Relaxed structures from a DFT study of these cases:
- a layer of atomic O on the Rh(111) surface; 14.2 O atoms/nm²
- subsurface interstitial O under the Rh(111) surface
- inward diffusion of O at the Rh(111) surface
- outward diffusion of O at the Rh(111) surface
- the transition state for diffusion of O into the Rh(111) surface

They can include metastable forms, forms that only their symmetry keeps from distorting, and reference structures, such as a clean host or a free molecule. Many lattices were held, and may come from another functional. Learned potentials proposed many of the starting structures, and made any amorphous part.

A slab (8 O and 54 Rh atoms), relaxed in rev-vdW-DF2 with the first 18 atoms held:
62
Lattice="8.0755 0 0 -4.0377 6.9936 0 0 0 24.5" pbc="T T F"
Rh 1.346 0.777 5.5
Rh 4.038 0.777 5.5
Rh 6.73 0.777 5.5
Rh 0 3.108 5.5
Rh 2.692 3.108 5.5
Rh 5.384 3.108 5.5
Rh -1.346 5.439 5.5
Rh 1.346 5.439 5.5
Rh 4.038 5.439 5.5
Rh 0 0 7.698
Rh 2.692 0 7.698
Rh 5.384 0 7.698
Rh -1.346 2.331 7.698
Rh 1.346 2.331 7.698
Rh 4.038 2.331 7.698
Rh -2.692 4.662 7.698
Rh 0 4.662 7.698
Rh 2.692 4.662 7.698
Rh 1.346 3.887 9.849
Rh 0.007 1.556 9.875
Rh 2.686 1.556 9.875
Rh 5.384 1.555 9.872
Rh -1.344 3.884 9.878
Rh 4.037 3.884 9.877
Rh -2.692 6.222 9.876
Rh 0.001 6.213 9.881
Rh 2.691 6.213 9.879
Rh 1.347 0.775 12.133
Rh 4.04 0.778 12.059
Rh 6.726 0.777 12.057
Rh 0.009 3.116 12.053
Rh 2.687 3.112 12.056
Rh 5.384 3.114 12.091
Rh -1.347 5.441 12.082
Rh 1.346 5.435 12.083
Rh 4.038 5.439 12.079
Rh -1.215 2.404 14.238
Rh 3.915 2.402 14.249
Rh 1.349 2.31 14.311
Rh -0.002 4.665 14.317
Rh 2.688 4.66 14.309
Rh 5.382 4.655 14.282
Rh 1.345 6.843 14.286
Rh -4.027 6.991 14.285
Rh -1.358 6.992 14.292
O 5.396 1.571 15.2
Rh 1.335 3.902 16.53
Rh -2.701 6.211 16.505
Rh 2.661 6.181 16.541
Rh 0.02 1.481 16.598
Rh 2.648 1.479 16.627
Rh -1.351 3.812 16.632
Rh 0.023 6.186 16.564
Rh 4.018 3.833 16.651
Rh 5.321 1.446 17.29
O -1.359 5.438 17.745
O 0.064 3.069 17.784
O 2.602 3.078 17.795
O 4.027 5.464 17.759
O 3.784 0.57 18.015
O 6.917 0.597 17.954
O 5.374 3.229 17.951
